Computed values

Tl2LiScF6 (#225) (at 6 GPa) was studied in DFT (LDA), where its electron effective mass m* equals 0.38 mₑ.
Within DFT (LDA), K2Na2OBr2 (#139) is found to have an electron effective mass m* of 0.34 mₑ.
PbCdSeTe (#160) was studied in PBE+D3(BJ), where its electron effective mass m* equals 0.40 mₑ.
Within PBE+U, V2MnCoAs2 (#160) is found to have an electron effective mass m* of 1.08 mₑ.
Within DFT-PBEsol, Sc4Al3N7 (#166) (-4.5% biaxial strain in the (0001) plane, other dimensions held) (remark: doubtful: the gap is so narrow that the bands may be inverted) is found to have an electron effective mass m* of 0.29 mₑ.
CaCO3 (Pnma) (on the lattice of PbCO3) was studied in DFT-PBEsol, where its electron effective mass m* equals 1.01 mₑ.
PbCaSn2O6 (#123) was studied in DFT-PBEsol, where its electron effective mass m* equals 0.24 mₑ.
Within WC, CuInW2O8 (#3) (remark: doubtful) is found to have an electron effective mass m* of 1.97 mₑ.
Within DFT-PBEsol, PbAl2S4 (#66) (-1% biaxial strain in the (001) plane) is found to have an electron effective mass m* of 0.49 mₑ.
ordered In0.5Al0.5P0.5As0.5 (#25) (-2% uniaxial strain along [100]) was studied in DFT-PBEsol (remark: doubtful), where its electron effective mass m* equals 0.30 mₑ.
Within DFT-r2SCAN, Rb5LiS6 (#38) is found to have an electron effective mass m* of 0.74 mₑ.
KMoS2 (P-1) was studied in DFT-PBE, where its electron effective mass m* equals 0.57 mₑ.
Within GLLB-SC, RbAgIn2Br8 (#2) (at 1 GPa) is found to have an electron effective mass m* of 0.41 mₑ.
Within DFT-PBEsol, ordered SrHf0.5Ti0.5O3 (#123) (at 3 GPa) (remark: doubtful) is found to have an electron effective mass m* of 0.63 mₑ.
Within DFT-PBEsol, TiSiO4 (#4) (remark: doubtful: it relaxed to a cell whose proportions differ from the given one's by over 8%) is found to have an electron effective mass m* of 2.74 mₑ.
LaLuScAlO6 (#146) was studied in WC, where its electron effective mass m* equals 0.65 mₑ.